Calculated properties

## α-cristobalite SiO2(101) with 4.9 single silanols per nm², adsorbed product of the step O-H* + SiH2(NHtBu)2 → O-SiH2(NHtBu)* + tBuNH2, coverage 0.61 per nm²
r²SCAN on r²SCAN+rVV10 geometries results
remark: the product may have lower forms
ΔE_vac (adsorbate-covered minus adsorbate-free surface): -0.42 eV

## single nitrogen vacancy near the interface of fully strained Al0.5Ga0.5N on (0001)-oriented GaN, 6.2 Å deep in GaN from interface 2, the N-polar (000-1) face of GaN in contact with Al0.5Ga0.5N, 4-fold Ga coordinated
DFT (r2SCAN) results
remark: one site in one model; shallow levels aren't counted
stable charge state q for E_F anywhere in the GaN band gap: 1 e

## amorphous InGaZnO4, Zn atom (neighbours O at 1.94, 1.96 and 2.08 Å; H at 1.58 Å; nearest metal Zn at 3.02 Å; 1.58 Å from the defect) at interstitial H (charge -1; as H on metal; nearest metals Zn at 1.6 Å, Zn at 1.7 Å, Zn at 3.0 Å, Ga at 3.1 Å and Zn at 3.2 Å)
LAK on r²SCAN geometries results
remark: such values missed their lab check; a learned potential made the glass; usually not the lowest form at this charge
⁶⁷Zn quadrupolar coupling constant C_Q: -19.8 MHz
asymmetry parameter η of the electric field gradient tensor: 0.60

## amorphous Si3N4 with surface densities of 4.3 NH2 and 4.3 NH per nm², TiCl4 adsorbed on a full inhibitor layer of acetylacetone (enol) (bound by Hacac + NH2* → C5H7O2* + NH3; 3.4 per nm²), supercell area 1.16 nm², p_gas = 10 Pa
transition-state theory on HSE06-D3(BJ)//r²SCAN+rVV10 results
remark: not checked against measurements; one patch of a glass that a learned potential made; the slab has a lower form; with estimated vibrations
log10(equilibrium coverage) of the molecularly adsorbed species at 250 °C, as a fraction of sites and with reactions neglected: -3.4

## 4H-SiC (P63mc), barium at the silicon position (BaSi), 1×10²⁰ cm⁻³ defects of charge -2 on quasi-cubic Si sites of the 4H lattice, ignoring scattering by free carriers
HSE06 (partly with r²SCAN force constants) + T-matrix and Boltzmann transport results
remark: the same calculation in r2SCAN missed its lab check on dopants that give free carriers; from a small supercell, whose images affect the defect strongly
average phonon-defect scattering rate at 2 THz due to the mass difference only: 1.5 ns⁻¹
average phonon-defect scattering rate at 3 THz due to the mass difference only: 13 ns⁻¹
average phonon-defect scattering rate at 4 THz due to the mass difference only: 110 ns⁻¹
average phonon-defect scattering rate at 6 THz due to the mass difference only: 240 ns⁻¹
average phonon-defect scattering rate at 8 THz due to the mass difference only: 71 ns⁻¹
average phonon-defect scattering rate at 12 THz due to the mass difference only: 65 ns⁻¹

## amorphous indium gallium oxide with an atomic In:Ga ratio of 1:1, O atom (bonded to 2 In and 1 Ga at 1.84 to 2.19 Å), quenched structure 1, no defects
LAK on r²SCAN geometries results
remark: such values missed their lab check; a learned potential made the glass
NQCC C_Q for ¹⁷O: 3.51 MHz

## aqueous conversion of [Ga(CHN4)(H2O)5]²⁺ (octahedral, singlet, ligand bound by 1 ring N) to [Ga(CH2N4)(OH)(H2O)4]²⁺ (octahedral, singlet, ligand bound by 1 ring N, protonated at ring N), balanced by liquid water; ligand, in any protonation state: tetrazolate
ωB97M-V/SMD//B3LYP-D4 with 12 explicit outer waters and a learned potential's vibrations results
remark: not checked against measurements; unsure by about 10 kJ/mol
standard free energy change ΔG° at 25 °C: 28.0 kJ mol⁻¹

## S at the Σ17 (530)[001] symmetric tilt grain boundary in bcc Mo, one solute atom per 0.87 nm²
RPBE results
remark: the same calculation in r2SCAN missed its lab check
impurity segregation energy from substitutional solution in bulk molybdenum, energetically most favourable site (negative if bound): -2.22 eV

## baddeleyite-type HfO2, phosphorus at the oxygen position (PO), O site with 3 Hf ligands, mean bond length 2.08 Å, net spin moment 0 μB when the charge is +7 and 1 μB when it is +6
HISS results
remark: it has rearranged away from the named sites; one charge is never the lowest (negative U); an unsure charge correction; other motions may carry the capture; such barriers missed their lab check, and real ones can be far lower
non-radiative electron-capture barrier by Marcus theory, starting from charge state +7: 0.12 eV

## FSG (SiOF) with 7 at.% F (modeled as Si36F8O68), one triplet O2 molecule, most stable site in a single supercell, center 3.15 Å from the nearest unperturbed host atom, shortest guest–host distance d(O–O) = 3.05 Å
r²SCAN+rVV10 results
remark: not checked against measurements; the glass is a bond-switching model; the search can miss sites where the gas takes an electron or reacts
solution energy (relative to the free gas, negative if bound): -0.31 eV
zero-point energy (ZPE) contribution to the energy of solution: 0.02 eV

## H-covered Al(110) at a coverage of 1.1 H atoms/nm², starting from the clean surface, removal of one surface atom as AlH(g), periodic surface cell, 0.90 nm² in area
r²SCAN+rVV10 results
remark: not checked against measurements; an upper bound
ΔE_rem (minimum over sites found, any ligands supplied by the surface): 3.22 eV

## amorphous indium gallium oxide with an atomic In:Ga ratio of 3:1, O atom (bonded to 2 In and 1 Ga; 2.95 Å from the defect) at an O vacancy holding one H (charge +1; as H on metal; the missing O was bonded to 3 In and 1 Ga; nearest metals In at 2.1 Å, In at 2.4 Å, In at 2.5 Å, Ga at 3.2 Å and Ga at 3.4 Å)
DFT (r2SCAN) results
remark: not checked against measurements; a learned potential made the glass; includes a lasting rearrangement of the glass; without the cell's charged background, about 0.2 eV higher per unit of positive charge; with the core hole its sign may differ
initial-state O 1s core-level binding energy shift relative to the O average in the defect-free film: -0.07 eV
initial-state O 1s core-level binding energy shift relative to the same atom in the defect-free structure: 0.10 eV

## CC(O)O* on Ru(10-15)
RPBE//rev-vdW-DF2 results
remark: the same calculation in rev-vdW-DF2 missed its lab check
formation energy relative to CH4(g), H2O(g) and H2(g): 3.02 eV

## Ru atom inserted into amorphous Ga2O3, q = +3, mean over supercells
DFT (r2SCAN) results
remark: not checked against measurements; a learned potential made the glass; a saddle is unconfirmed; a lower path may be missing
barrier for 10 Å migration out of its deepest site: 4.54 eV

## α-Al2O3 (R-3c), In migration by the interstitial mechanism, path: the lowest for long-range travel along one line, charge +1
hybrid DFT (HSE06) results
remark: a rival form or path lies close; not checked against measurements
migration volume (positive if pressure raises the barrier): 2.6 Å^3
strain derivative of the migration barrier for biaxial strain in the (001) plane (tensile positive): -309 meV/%
min. dE_m/dε over orientations (uniaxial stress ∥ [100], tensile ε > 0): -163 meV/%
maximum strain derivative of the migration barrier over orientations, uniaxial stress along [100] (tensile strain positive): -10 meV/%

## a 6-atom Al cluster on Cu(100), unreacted with the surface
DFT (PBEsol) results
remark: the same calculation in r2SCAN+rVV10 missed its lab check; a larger cell may hold a lower, longer shape
energy of the heaped or upright form less the flat-lying form: 0.70 eV